compound  symmetry  system  method  remark  result  expt.
cubic SrTiO₃  -  +0.75% shear strain between [110] and [001]  CHGNet 0.3.0 (machine-learned potential)  -  lowest zone-center optical phonon frequency (negative if imaginary) -69.68 1/cm  -
TaTe₄  P4/mcc, tetragonal  -3.6% biaxial strain in the (001) plane  GGA-PBEsol  doubtful  lowest zone-center optical phonon frequency (negative if imaginary) -119.3 1/cm  -
GeSi₅  P3m1, trigonal  -  GGA-PBEsol  -  lowest zone-center optical phonon frequency (negative if imaginary) 80.83 1/cm  -
Mg₂Au₃Zn  R3̄m, rhombohedral  -  GGA-PBE  -  lowest zone-center optical phonon frequency (negative if imaginary) -53.18 1/cm  -
3C-SiC  -  -3% uniaxial strain along [110]  GGA-PBE  -  lowest zone-center optical phonon frequency (negative if imaginary) 776.2 1/cm; mean clamped-ion dielectric constant 6.965; direction-averaged n(0) 2.639  unstrained SiC (zincblende, F-43m): electronic permittivity = 6.48; unstrained SiC (β, F-43m): refractive index = 2.6264 (at 691 nm)
H₂CdSiO₄  Pm, monoclinic  -  MACE-MPA-0 (machine-learned potential)  -  lowest zone-center optical phonon frequency (negative if imaginary) 139.8 1/cm  -
Ag₂NiSn  Pm, monoclinic  -  SevenNet-0 (machine-learned potential)  -  lowest zone-center optical phonon frequency (negative if imaginary) 42.36 1/cm  -
MgCd₂SSe₂  Imm2, orthorhombic  -2.4% biaxial strain in the (001) plane  GGA-PBE  -  lowest zone-center optical phonon frequency (negative if imaginary) 41.23 1/cm  -
K₃TaNb₂O₉  Cm, monoclinic  -  MACE-MPA-0 (machine-learned potential)  -  lowest zone-center optical phonon frequency (negative if imaginary) 72.19 1/cm  -
InGaPSb  Pmm2, orthorhombic  -  PBEsol+D3(BJ)  -  lowest zone-center optical phonon frequency (negative if imaginary) 42.36 1/cm  -
2H-CuGaO₂  P6₃/mmc, hexagonal  -0.8% biaxial strain in the (0001) plane  AM05  -  lowest zone-center optical phonon frequency (negative if imaginary) 41.91 1/cm  -
HfNiSi2  P4/mmm  -  MACE-MPA-0 (machine-learned potential)  -  lowest zone-center optical phonon frequency (negative if imaginary) -28.11 1/cm  -